{"formula": "reduced-density amorphous InGaZnO4 (ρ = 5.53 g cm⁻³)", "case": "O atom (bonded to 2 In and 1 Zn at 1.84 to 2.14 Å), defect-free, melt-quenched sample 3", "xc": "r2SCAN with semicore states", "remark": "such values missed their lab check; a learned potential made the glass", "nuclear quadrupole coupling constant C_Q of ¹⁷O [MHz]": 4.97}
{"formula": "SiO2(101) (α-cristobalite, single SiOH: 4.9 nm⁻²)", "case": "C atom (in C8H13HfO; bonded to 3 H and C) of the adsorbed product of the step O-H* + Hf(MeCp)2Me(OMe) → O-Hf(MeCp)Me(OMe)* + MeCpH, coverage 0.61 × 10¹⁴ cm⁻²", "xc": "HSE06 ΔSCF on r2SCAN+rVV10 geometries", "remark": "not checked against measurements; the product may have lower forms", "core-level C 1s binding-energy shift (relative to C bonded to 3 H and C in gaseous Hf(MeCp)2Me(OMe)) [eV]": 0.44}
{"formula": "WF6 precursor or reactant on an unpassivated monoclinic HfO2(-111) surface", "case": "coverage 0.76 per nm², reacted: split into WF5 (on Hf and O) and F (on Hf), 1 W-F bond opened", "xc": "ωB97M-V//r2SCAN+rVV10", "remark": "not checked against measurements; other products may be lower", "reaction energy for chemisorption from the gas, with reaction at the surface (negative = exothermic) [eV]": -3.13}